Computed values

According to r2SCAN+rVV10, an isolated slab with 10 metal-atom layers built from bulk P42/nmc ZrO<sub>2</sub> in the (100) orientation (indexed on a 3.6 × 3.6 × 5.2 Å cell, bare) (remark: not checked against measurements; it may have no barrier to the lower form; only metastable) has a mean cation–anion bond length in cation layer 1 (numbered from the surface, average of the two faces) of 2.135 angstrom, a mean cation–anion bond length in cation layer 2 (numbered from the surface, average of the two faces) of 2.141 angstrom, a mean cation–anion bond length in cation layer 3 (numbered from the surface, average of the two faces) of 2.180 angstrom, a mean cation–anion bond length in cation layer 4 (numbered from the surface, average of the two faces) of 2.160 angstrom and a mean cation–anion bond length in cation layer 5 (numbered from the surface, average of the two faces) of 2.164 angstrom. At the r2SCAN+rVV10 level, an isolated slab with 7 metal-atom layers built from bulk P42/nmc HfO<sub>2</sub> in the (001) orientation (indexed on a 3.6 × 3.6 × 5.2 Å cell, bare) (remark: not checked against measurements) shows a mean cation–anion bond length in cation layer 1 (numbered from the surface, average of the two faces) of 2.041 angstrom, a mean cation–anion bond length in cation layer 2 (numbered from the surface, average of the two faces) of 2.104 angstrom, a mean cation–anion bond length in cation layer 3 (numbered from the surface, average of the two faces) of 2.127 angstrom and a mean cation–anion bond length in cation layer 4 (numbered from the surface, average of the two faces) of 2.132 angstrom. At the r2SCAN+rVV10 level, an isolated slab with 8 metal-atom layers built from bulk P42/nmc Hf<sub>0.5</sub>Zr<sub>0.5</sub>O<sub>2</sub> in the (112) orientation (indexed on a 3.6 × 3.6 × 5.2 Å cell, Hf and Zr in alternate planes, with 3 × (O added as a peroxide) on each face per 37 Å² cell) (remark: not checked against measurements; it may have no barrier to the lower form; only metastable) shows a ⟨d<sub>bond</sub>⟩ in cation layer 1 from the higher-E<sub>vac</sub> face of 2.148 angstrom, a ⟨d<sub>bond</sub>⟩ in cation layer 2 from the higher-E<sub>vac</sub> face of 2.123 angstrom, a ⟨d<sub>bond</sub>⟩ in cation layer 3 from the higher-E<sub>vac</sub> face of 2.177 angstrom, a ⟨d<sub>bond</sub>⟩ in cation layer 4 from the higher-E<sub>vac</sub> face of 2.136 angstrom, a ⟨d<sub>bond</sub>⟩ in cation layer 5 from the higher-E<sub>vac</sub> face of 2.136 angstrom and a ⟨d<sub>bond</sub>⟩ in cation layer 6 from the higher-E<sub>vac</sub> face of 2.178 angstrom.